Calculated properties

Within r2SCAN+rVV10, single Rh atom on free-standing ML 1T-TiS2 with a top-bottom S vacancy pair at the shortest possible separation (relaxed adsorption geometry) (remark: the spin state depends on the k-mesh) is found to have a Hirshfeld-partitioned spin magnetization on Rh of 0.00 μ_B and a net spin moment of 0 μ_B. Within rev-vdW-DF2, single Rh atom on freestanding pristine monolayer TaS2 in the 1H phase (at the minimum-energy position) is found to have a Hirshfeld-partitioned spin magnetization on Rh of 0.00 μ_B and a net spin moment of 0 μ_B. Within r2SCAN+rVV10, single Rh atom on free-standing ML 1T-HfS2 with a top-bottom S vacancy pair at the shortest possible separation (relaxed adsorption geometry) (remark: the spin state depends on the k-mesh) is found to have a Hirshfeld-partitioned spin magnetization on Rh of 0.01 μ_B and a net spin moment of 1 μ_B.